Computed values

| Compound | Symmetry | System | Theory | Remark | Result | experiment |
|---|---|---|---|---|---|---|
| wurtzite GaN | - | Pt at an interstitial site, total magnetic moment 0 μB for q = +2 and 1 μB for q = +1 | DFT (r2SCAN) | this method missed its lab check | transition level ε(2+/+) measured from the VBM 0.19 eV; transition level ε(2+/+) measured down from the CBM 2.17 eV | - |
| an adatom of W on free-standing monolayer 2H-MoS2 | - | - | r2SCAN+rVV10 | the same atoms are lower as another defect; such values missed their lab check | transition level ε(2+/+) measured from the VBM -0.47 eV; transition level ε(2+/+) measured down from the CBM 2.23 eV; (+2/+1) charge transition level relative to the vacuum level -6.63 eV; transition level ε(+/0) measured from the VBM 0.54 eV; transition level ε(+/0) measured down from the CBM 1.22 eV; (+1/0) charge transition level relative to the vacuum level -5.62 eV | - |
| HfO2 | Pca21 | Al on Hf's site next to N on O's site, in its lowest form at each charge | DD-r2SCAN | not checked against measurements | transition level ε(3+/+) measured from the VBM 2.32 eV; pressure coefficient of ε(+3/+1) − E_V -2 meV/GPa; pressure coefficient of the (+3/+1) transition level relative to the conduction band, as depth below the CBM 13 meV/GPa | - |
| Nb_W-V_Se defect pair in a free-standing 2H-WSe2 monolayer | - | - | rev-vdW-DF2 | a carrier spreads over the cell; such values missed their lab check | transition level ε(0/-) measured from the VBM 0.42 eV; transition level ε(0/-) measured down from the CBM 1.18 eV; (0/-1) charge transition level relative to the vacuum level -4.90 eV | - |
| 4H-CSi | - | Fe at an interstitial site | hybrid DFT (HSE06) | a lower state may be missing; less sure for a partly filled d or f shell; the host's gap may be too narrow; this method missed its lab check | transition level ε(2+/+) measured from the VBM 0.92 eV; transition level ε(2+/+) measured down from the CBM 2.22 eV; transition level ε(+/0) measured from the VBM 2.05 eV; transition level ε(+/0) measured down from the CBM 1.08 eV; transition level ε(0/-) measured from the VBM 2.57 eV; transition level ε(0/-) measured down from the CBM 0.57 eV | - |
| zircon-type O4SiZr | - | W at an interstitial site | DD-RSH-CAM | a lower state may be missing; spin-orbit coupling matters here, and is left out; less sure for a partly filled d or f shell; the carriers may be the host's own; a charge may not be stable; this method missed its lab check | transition level ε(2-/4-) measured from the VBM 7.12 eV; transition level ε(2-/4-) measured down from the CBM 0.85 eV | - |
| Y on Te's site in free-standing monolayer 2H-MoTe2 | - | - | r2SCAN+rVV10 + SOC | such values missed their lab check | transition level ε(+/0) measured from the VBM 0.11 eV; transition level ε(+/0) measured down from the CBM 0.92 eV; (+1/0) charge transition level relative to the vacuum level -4.83 eV; transition level ε(0/-) measured from the VBM 0.83 eV; transition level ε(0/-) measured down from the CBM 0.21 eV; (0/-1) charge transition level relative to the vacuum level -4.11 eV | - |
| O_i in low-density a-InGaZnO4 (ρ = 5.53 g/cm³) | - | at a site where it rests at charge 0 as a peroxide ion, with O bonded to Zn at 1.98 Å, In at 2.17 Å, and O bonded to Ga at 1.99 Å, Zn at 2.05 Å, In at 2.57 Å | DFT (r2SCAN) | a learned potential made the glass; not checked against measurements, and a related check on crystals missed; one site in one model | transition level ε(0/2-) measured from the VBM 0.81 eV | - |
| β-Si3N4 | P63/m | interstitial Ta | r2SCAN with HSE06 band edges | a lower state may be missing; spin-orbit coupling matters here, and is left out; less sure for a partly filled d or f shell; a charge may not be stable; an unsure finite-size correction; the carriers may be the host's own; the host's gap may be too narrow | transition level ε(4+/3+) measured from the VBM 0.02 eV; transition level ε(4+/3+) measured down from the CBM 5.75 eV | - |
| alpha-quartz SiO2 | P3221 | Mg on Si's site next to Sn on Si's site, net spin 2 μB at charge +2 and 1 μB at charge +1, in a metastable form at charge +1 | DFT (r2SCAN) | it has rearranged away from the named sites; the same atoms are lower as another defect; one charge would lose its carrier to a band; this method missed its lab check | transition level ε(2+/+) measured from the VBM -0.40 eV; transition level ε(2+/+) measured down from the CBM 7.01 eV | - |
| cubic AsGa | - | vacant As site, total magnetic moment 1 μB for q = 0 and 0 μB for q = -1 | HISS | one charge is never the lowest (negative U); this method missed its lab check | transition level ε(0/-) measured from the VBM 0.97 eV; transition level ε(0/-) measured down from the CBM 0.74 eV | - |
| diamond-cubic Ge | Fd-3m, #227 | substitutional Pt, total magnetic moment 1 μB for q = +1 and 0 μB for q = 0 | hybrid DFT (HSE06) | the spin is unsure | transition level ε(+/0) measured from the VBM 0.05 eV; transition level ε(+/0) measured down from the CBM 0.74 eV | Ge (Fd-3m): defect level below the conduction band 0.17 eV (for Pt, electron trap, donor assignment questioned, DLTS), defect level below the conduction band 0.21 eV (for Pt, electron trap, donor assignment questioned, DLTS) |
| W-site vacancy in a freestanding trigonal-prismatic (2H) WS2 monolayer | - | - | r2SCAN+rVV10 | such values missed their lab check | transition level ε(-/2-) measured from the VBM 2.12 eV; transition level ε(-/2-) measured down from the CBM -0.15 eV; (-1/-2) charge transition level relative to the vacuum level -3.83 eV | - |
| SnO (monolayer, free-standing), defect: V_O | - | - | rev-vdW-DF2 | such values missed their lab check | transition level ε(-/2-) measured from the VBM 2.98 eV; transition level ε(-/2-) measured down from the CBM 0.07 eV; (-1/-2) charge transition level relative to the vacuum level -2.60 eV | - |
| α-Al2O3 | R-3c, #167 | Zr substituting for Al, most favourable atomic arrangement for each defect charge | DD-r2SCAN | not checked against measurements | transition level ε(+/0) measured from the VBM 7.21 eV; pressure coefficient of ε(+1/0) − E_V 10 meV/GPa; pressure coefficient of the (+1/0) transition level relative to the conduction band, as depth below the CBM 40 meV/GPa | - |
| O3W | P2_1/c, #14 | As substituting for W | hybrid DFT (HSE06) | the carriers may be the host's own; a charge may not be stable; the host's gap is unsure; not checked against measurements | transition level ε(3+/2+) measured from the VBM 0.96 eV; transition level ε(3+/2+) measured down from the CBM 2.15 eV | - |